Q: What does PBEsol give for TaN in P-6m2 (WC prototype, uniaxial deformation normal to the (0001) plane, zero transverse strain) (remark: past the first instability in r2SCAN)?
A: The tensile Cauchy stress σ at a strain of 15% is 83.9 GPa, the tensile Cauchy stress σ at a strain of 18% is 92.9 GPa, the tensile Cauchy stress σ at a strain of 21% is 100.2 GPa, the tensile Cauchy stress σ at a strain of 24% is 105.8 GPa, the tensile Cauchy stress σ at a strain of 27% is 109.9 GPa and the tensile Cauchy stress σ at a strain of 30% is 112.7 GPa.

Task: estimate the ωB97M-V//r²SCAN+rVV10 result for the reaction MgBr* + Cl* → Mg vacancy + MgClBr(g) at a top Mg atom (originally bonded to 5 Cl) on (10-14)-oriented MgCl2 surface (A = 1.56 nm² per surface cell) (remark: not checked against measurements).
Answer: energy required for desorption of the etch product 3.33 eV

Task: estimate the PBEsol result for rutile TiO2 with 1 Ti replaced by Al and 1 interstitial hydrogen in a supercell of 8 formula units (most stable configuration found, (101)-oriented film pseudomorphic on RuO2, P1 symmetry, axes of the ideal rutile cell) (remark: not checked against measurements; for one orientation of the dopants; undoped rutile TiO2 comes out much too soft; includes local shifts around the defects).
Answer: average polar displacement of Ti along a 0.003 angstrom, mean Ti polar displacement along the b axis 0.030 angstrom, mean polar displacement Δ_Ti along c 0.048 angstrom and ionic polarization P_ion (nominal charges) 9.3 μC/cm2

Task: estimate the optB88-vdW//rev-vdW-DF2 result for the reaction cyclo[CH(SiI)CHCHCHCH]* → cyclo[CH(Si)CHCHCHCH]* + I* on Si-terminated NbSi2(10-12) (remark: not checked against measurements).
Answer: reaction energy for separately adsorbed reactants and products -0.74 eV

Q: What does r²SCAN molecular dynamics give for the Si PKA in Si3N4 (structure: β-Si3N4, coordination: 4 N, cell: 182 atoms, temperature: 0 K, knock-on direction: [-0.9 -0.1 1 -0.09], angle from direction to a bonded neighbor: 56°, impact parameter: 1.3 Å to N 3.0 Å ahead)?
A: The maximum PKA displacement at a recoil energy of 88.7 eV is 10.28 angstrom.

Q: What does r²SCAN give for H in an interstitial position in diamond (C) (net charge -1 e)?
A: The d_H–C (2 nearest C) is 1.16 angstrom, the force constant k of the H–C stretch (2 nearest C atoms) is 4.5 eV/Å², the hydrogen–carbon separation for the 3rd to 8th closest neighbouring carbon atoms is 2.00 angstrom and the H–C bond-stretching force constant k (3rd–8th closest C atoms) is 4.5 eV/Å².

Task: estimate the PBE0-D3(BJ)//ωB97X-D3(BJ) result for gaseous Ir((CH3)3CNH)F5 (remark: spin-contaminated; strong spin-orbit coupling is left out).
Answer: energy of the quartet relative to the doublet 9.4 kJ/mol

Task: estimate the rev-vdW-DF2//r²SCAN+rVV10 result for the reaction O-H* + WCl5 → O-WCl4* + HCl at a full inhibitor layer of (dimethylamino)trimethylsilane (bound by SiMe3(NMe2) + H* → SiC3H9* + C2H7N; 2.8 per nm²), less one molecule per cell, on amorphous SiO2 film surface with an areal OH density of 4.1/nm² (slab cell with a surface area of 1.45 nm²) (remark: not checked against measurements; one patch of a glass that a learned potential made; the slab has a lower form).
Answer: reaction energy from the separated reactants to the adsorbed products -0.27 eV and overall reaction energy, separated reactants to separated products 0.24 eV

Q: What does LAK on r²SCAN geometries give for an O atom (bonded to 2 In and 2 Zn; 3.84 Å from the defect) at interstitial H (charge -1; as a hydroxyl; nearest metals Ga at 2.5 Å, In at 2.6 Å, In at 2.7 Å, Ga at 2.8 Å and In at 3.1 Å) in amorphous In-Ga-Zn-O (In:Ga:Zn = 4:1:1) (remark: such values missed their lab check; a learned potential made the glass; metals trap two of the electrons, and in HSE06 such forms are almost never as stable as charge +1; includes a lasting rearrangement of the glass)?
A: The NQCC C_Q for ¹⁷O is 3.16 MHz.

Task: estimate the r²SCAN+rVV10//rev-vdW-DF2 result for CH3C(C)CH2* ⟶ CH3C(C)CH* + H* at the Al-terminated (110) facet of γ-phase TiAl (remark: not checked against measurements; the slab's lower magnetic state isn't used).
Answer: reaction energy for separately adsorbed reactants and products -0.48 eV

Q: What does transition-state theory on optB88-vdW//r²SCAN+rVV10 give for the reaction Ru(EtCp)2 → C14H17Ru* + H* (by C-H scission; Ru(EtCp)2 = bis(ethylcyclopentadienyl)ruthenium) at a full inhibitor layer of bis(dimethylamino)dimethylsilane (bound by SiMe2(NMe2)2 → SiC6H17N2* + ½ H2; 1.9 per nm²) on clean (0001) facet of Ru (at a gas pressure of 10 Pa, in a 1.57 nm² simulation cell) (remark: not checked against measurements; an unconfirmed saddle; assumes that the H is carried off; the inhibitors move aside, over an unknown barrier; with estimated vibrations)?
A: The log10 of the site-normalised net rate (s⁻¹) at 150 °C, parallel reactions not considered is 0.1, the log10 of the site-normalised net rate (s⁻¹) at 250 °C, parallel reactions not considered is -0.3 and the log10 of the site-normalised net rate (s⁻¹) at 350 °C, parallel reactions not considered is -0.4.

Task: estimate the transition-state theory on PBE0-D3(BJ) result for the gas-phase reaction Al(iBu)3 → AlH(iBu)2 + Me2C=CH2 (remark: not checked against measurements; the saddle lies below the separated products).
Answer: log10 of the high-pressure-limit unimolecular rate constant k∞ in s⁻¹ at 200 °C 2.2, log10 of the high-pressure-limit unimolecular rate constant k∞ in s⁻¹ at 300 °C 4.2 and log10 of the high-pressure-limit unimolecular rate constant k∞ in s⁻¹ at 400 °C 5.7